DFT results

Compound; Symmetry; Case; Functional; Remark; Result
hydroxylated α-Al2O3(0001), with 15.3 bridging OH per nm²; -; reaction O-H* + Ta(NtBu)(NEt2)3 → O-Ta(NtBu)(NEt2)2* + HNEt2 (first ligand exchange), 1.37 nm² cell; ωB97M-V//r2SCAN+rVV10; r2SCAN+rVV10 missed its lab check on barriers; "Ea,fwd, largest local-minimum-to-saddle rise 1.05 eV; apparent activation energy (TS relative to the separated reactants) -0.33 eV; reverse activation energy from an intermediate 0.25 eV"
gas-phase metathesis GaF3 + Al(N(CH3)2)3 → Ga(N(CH3)2)F2 + Al(N(CH3)2)2F; -; -; r2SCAN-D4//ωB97X-D3(BJ); not checked against measurements; ΔH of reaction at 298 K -82.6 kJ mol⁻¹
near-interface H interstitial in SiO2/Si(001); -; on the a-SiO2 side, 2.7 Å from interface 1, bonds: 1 O at charge +1, 1 Si at charge -1; r²SCAN; "one site in one model; its depth differs with its charge; the same calculation in HSE06 missed its lab check"; defect effective U parameter centered on charge state 0 -0.80 eV
β-Si3N4(0001) (NH2: 6.0/nm², NH: 6.0/nm²); -; "reaction N-SiH2Me* + NH3 → N-SiHMe(NH2)* + H2 (co-reactant's ligand exchange; following N-H* + SiH3Me → N-SiH2Me* + H2; the grafted Si is bonded to one NH of the surface), A_cell = 1.50 nm²"; HSE06-D3(BJ)//r2SCAN+rVV10; -; "computed thin-slab band gap with surface states for the starting surface 4.27 eV; highest occupied level of the slab relative to the vacuum level before the reaction -5.05 eV; energy of the slab's lowest unoccupied state relative to the vacuum level before reaction -0.78 eV; computed band gap of the thin slab at the transition state (surface states included) 4.30 eV; computed thin-slab Eg including surface states after reaction and desorption of any gaseous byproduct 4.30 eV; highest occupied level of the slab relative to the vacuum level after the reaction and removal of any gaseous product -5.11 eV"
A-La2O3; -; nearest-neighbor Zr_{La}–Si_{La} pair, charge +2, C1 but nearly Cs symmetry, local vibrational mode: the 4th highest of 4 found about its light atoms; r²SCAN; -; "modal KE fraction (O neighbour, 1.67 Å from defect Si) 0.40; KE(defect Si)/KE(mode) 0.23; modal KE fraction (O neighbour, 1.66 Å from defect Si) 0.22; modal KE fraction (O neighbour, 1.64 Å from defect Si) 0.11; angle between the c axis and the displacement of the defect Si atom 36 degrees"
O-adsorbed InP(110) (θ = 16.3 O/nm², initially adsorbate-free surface); -; removal of one surface atom as In(g), 1.47 nm² slab cell; HSE06//r2SCAN+rVV10; "not checked against measurements; a rebuilt layer, which a real surface needn't reach; an upper bound"; ΔE_rem (minimum over sites found, any ligands supplied by the surface) 6.86 eV
ferroelectric Pca2_1 ZrO2(001) film sandwiched between Ta-terminated TaN(111) electrodes under short-circuit conditions; -; d = 8 cation planes, B1-phase TaN strained to be commensurate with the film, one domain, abrupt junctions, P referred to the cubic fluorite parent phase; r2SCAN+rVV10; "not checked against measurements; an electrode reconstructed"; electric field across the film thickness (negative when opposing the polarisation) 4.3 MV/cm
hexagonal WC; P-6m2, no. 187; Cl at a vacancy trap on the W sublattice, V_W-trapped Cl, 5 W/5 C coordination, host C relaxed away from lattice sites, V_W formation counted, Cl delivered by HCl with H2 evolved, pure W reference; r²SCAN; not checked against measurements; "heat of solution without zero-point correction 9.35 eV; E_sol (with ZPE) 9.37 eV"
amorphous ternary oxide containing gallium and zinc in a mole ratio of 1 to 1; -; "O atom (bonded to 1 Ga and 2 Zn; 1.69 Å from the defect) at interstitial H (charge +1; as a hydroxyl; nearest metals Zn at 2.2 Å, Zn at 2.5 Å, Ga at 2.7 Å, Zn at 2.7 Å and Ga at 2.8 Å)"; LAK on r2SCAN geometries; "such values missed their lab check; a learned potential made the glass; includes a lasting rearrangement of the glass"; C_Q (e²qQ/h) of ¹⁷O -4.00 MHz
wurtzite ZnS with Cd on 8.33% of the cation sites; -; stress-free, one quasi-random Zn44Cd4S48 cell, uniform polarization reversal through the layered hexagonal structure; GGA-PBEsol; not checked against measurements; "polarization switching barrier 327.2 meV per formula unit; total energy change on polarization reversal with the dopant configuration frozen 0.0 meV per formula unit; spontaneous polarization Ps (half the switched charge along c) 63.4 μC/cm²"
(111) face of TiN with NH filling all positions of the missing next nitrogen layer; -; "C atom (in C2H6Al; bonded to 3 H and Al; one of 2 alike) of the adsorbed product of the step N-H* + AlMe3 → N-AlMe2* + CH4, adsorbed at an areal density of 1.08/nm²"; RPBE ΔSCF on r2SCAN+rVV10 geometries; "its lab check passed, but had no case like this; an idealized termination; the product may have lower forms; the hole is probably overscreened in this small cell"; EB(C 1s) (EF = 0, calibrated to one experimental line) 283.94 eV
unsupported ultrathin film of rutile-phase SnO2 (P42/mnm) consisting of 2 cation planes parallel to (110); -; clean surface; r2SCAN+rVV10; this method missed its lab check; deviation of the cation interplanar spacing d_1,2 from its bulk value (planes indexed from the surface, averaged over the two film surfaces) 2.7 %